Computed values

When the reaction Ba* + 2 F* + 2 SiCl4(g) → Ba vacancy + BaCl2(g) + 2 SiFCl3(g) at a top Ba atom (originally bonded to 7 F) on (111) facet of BaF2 (1.48 nm² cell) is calculated with r2SCAN+rVV10 (remark: this method missed its lab check on which materials etch), the overall reaction energy, normalised to the number of atoms removed is 4.42 eV. When Al(C2H5)Cp adsorbed on Al/Cu-terminated θ-CuAl2(101) is calculated with rev-vdW-DF2, the sum of net atomic Bader charges over the adsorbate is 0.29 e, the work function change upon adsorption at one adsorbate per 1.41 nm² is -0.57 eV and the maximum harmonic vibrational wavenumber of the adsorbate is 3132 cm⁻¹. We ran r2SCAN on SiO2 (P4_12_12) (α-cristobalite structure, in tension along [110], other stresses relaxed) (remark: this method missed its lab check; the structure may change to another form before the highest stress; in r2SCAN an instability sets in before the peak; the crystal gives way abruptly) and found that its ideal strength in tension (first peak of the true stress vs. strain curve) is 68.0 GPa. We ran HSE06 on the Ca-Al pair (Ca_Ga–Al_Ga) in GaN (charge 0, spin 1/2, about C1 symmetry, nucleus: Ga with 4 N at 1.93 to 1.96 Å, 1.96 Å from the atom with the most spin) (remark: the isotropic part lacks core polarization) and found that its gallium-69 hyperfine parameter along the principal axis of weakest coupling is -93.8 MHz, its ⁶⁹Ga principal hyperfine coupling constant (second largest in magnitude) is -96.9 MHz and its gallium-69 hyperfine parameter along the principal axis of strongest coupling is -98.8 MHz. When the S-S pair (S_N–S_N) in AlN (charge -1, spin 1/2, about Cs symmetry, nucleus: N with 4 Al at 1.83 to 1.89 Å, 1.89 Å from the atom with the most spin, mean of 2 alike) is calculated with r2SCAN on HSE06 geometries, the C_Q(¹⁴N) is -0.55 MHz and the integrated spin magnetization in the atom's Voronoi volume is 0.056 electrons. We ran r2SCAN molecular dynamics on the recoil ejection of SiF from the surface of Si(110), with one H on each top Si atom, then modified (H replaced by F: 7.2 per nm²) (kick along the outward normal to the group SiF as a whole, which has 3 Si-Si bonds to the surface and whose Si lies 1.33 Å below the highest atom, 1.25 nm² cell at 0 K, one trajectory after a recoil of 8.874 eV) and found that its attractive force drawing SiF back to the surface after 8.79 fs is 3.00 eV/Å, its attractive force drawing SiF back to the surface after 17.79 fs is 3.87 eV/Å, its attractive force drawing SiF back to the surface after 29.79 fs is 3.53 eV/Å, its attractive force drawing SiF back to the surface after 41.79 fs is 2.50 eV/Å, its attractive force drawing SiF back to the surface after 59.79 fs is 1.99 eV/Å and its attractive force drawing SiF back to the surface after 82.29 fs is 1.35 eV/Å. We ran HISS on a Hg-on-Al substitution in corundum (Al2O3) (net spin 1 μB at charge +2 and 2 μB at charge +1) (remark: the carrier changes its orbital on the way; such barriers missed their lab check, and real ones can be far lower) and found that its Marcus activation energy for hole capture by the defect in charge state +1 is 0.05 eV. We ran rev-vdW-DF2 on adsorbed SiH3Br on the silicon-terminated (210) surface of HfSi (indexed with b < c < a) (remark: this method missed its lab check; some starts fell apart, so it may be short-lived) and found that its binding energy to the surface (negative if bound) is -1.76 eV and its formation energy w.r.t. SiH4(g) + HBr(g) + H2(g) is -2.50 eV.